{"formula": "near-interface V_Si in the Si(001)/SiO₂ system, interface model 3", "case": "Δz = 4.9 Å into Si from interface 1, site with coordination 4 (all Si)", "xc": "r²SCAN", "remark": "one site in one model; a nearby site is lower; a lower state of another sort isn't counted; a broken-symmetry spin state; the same calculation in HSE06 missed its lab check", "(0/-1) charge transition level above the Si VBM [eV]": 0.68}
{"formula": "near-interfacial V_Si center in a Si₂N₂O-on-Si(001) stack", "case": "Δz = 7.8 Å into Si from interface 1, site with coordination 4 (all Si)", "xc": "r²SCAN", "remark": "one site in one model; one charge is only metastable; a nearby site is lower; a lower state of another sort isn't counted; the same calculation in HSE06 missed its lab check", "(+2/+1) charge transition level above the Si VBM [eV]": -0.25, "(+1/0) charge transition level above the Si VBM [eV]": -0.09, "(-1/-2) charge transition level above the Si VBM [eV]": 0.78}
{"formula": "interstitial O in the HfO₂/Si(001) interface region", "case": "0.7 Å into the Si from interface 1, the upper (001) face of Si against HfO2, bonded to 2 Si at charge 0, bonded to 1 Hf + 2 Si at charge -2", "xc": "HSE", "remark": "one site in one model; one charge is only metastable; this method missed its lab check", "(0/-2) charge transition level above the Si VBM [eV]": 1.49, "depth of the (0/-2) transition level below the Si conduction band edge [eV]": -0.37, "Et − Ev (0/-2), a-HfO₂ [eV]": 3.67, "thermodynamic transition level (0/-2), energy below the conduction band minimum of amorphous HfO₂ [eV]": 1.88}
{"formula": "interstitial H near the interface of Hf₀.₅Zr₀.₅O₂/SiO₂ on Si(001)", "case": "1.7 Å on the SiO₂ side of interface 2, the first interface of SiO₂ with Hf₀.₅Zr₀.₅O₂, bonds to 1 O (q = +1), to 2 Hf (q = -1)", "xc": "r²SCAN", "remark": "one site in one model; one charge is only metastable; its depth differs with its charge; the same calculation in HSE06 missed its lab check", "(0/-1) charge transition level above the Si VBM [eV]": -1.94}
{"formula": "V_Si(H)_3 complex in the near-interface region of Si₃N₄ on Si(001)", "case": "1.2 Å from interface 1 on the Si side", "xc": "r²SCAN", "remark": "one site in one model; a nearby site is lower; a lower state of another sort isn't counted; includes a wider rearrangement of the stack; its depth differs with its charge; the same calculation in HSE06 missed its lab check", "(+1/0) charge transition level above the Si VBM [eV]": 0.05}
{"formula": "vacancy on the Si site near the interface of the HfO₂/SiO₂ layers on Si(110)", "case": "0.6 Å into the Si from interface 4, the lower (110) face of Si against SiO2, at a site bonded to 1 O + 3 Si", "xc": "HSE", "remark": "one site in one model; one charge is only metastable; the defect moves or rebonds away from this site; includes a wider rearrangement of the stack; not converged with the cell's size; this method missed its lab check", "(-1/-2) charge transition level above the Si VBM [eV]": 1.14, "depth of the (-1/-2) transition level below the Si conduction band edge [eV]": -0.01, "Et − Ev (-1/-2), a-HfO₂ [eV]": 3.72, "thermodynamic transition level (-1/-2), energy below the conduction band minimum of amorphous HfO₂ [eV]": 1.83, "Et − Ev (-1/-2), a-SiO₂ [eV]": 4.73, "thermodynamic transition level (-1/-2), energy below the conduction band minimum of amorphous SiO₂ [eV]": 2.74}
{"formula": "interstitial H in the Al₂O₃/Si(001) interface region", "case": "0.5 Å into the amorphous Al2O3 from interface 1, the upper (001) face of Si against Al2O3, bonded to 1 O at charge +1, bonded to 1 Al at charge -1", "xc": "TASK", "remark": "one site in one model; a metastable level in HSE06; its rebonding leaves an atom further out short of a bond; its depth differs with its charge; the same calculation in HSE06 missed its lab check", "(+1/0) charge transition level above the Si VBM [eV]": 0.56}
{"formula": "B on Si's site near the interface of Si4O5N2 on Si(001)", "case": "1.1 Å into the Si from interface 1", "xc": "TASK", "remark": "one site in one model; the same calculation in HSE06 missed its lab check", "(+1/-1) charge transition level above the Si VBM [eV]": 0.34}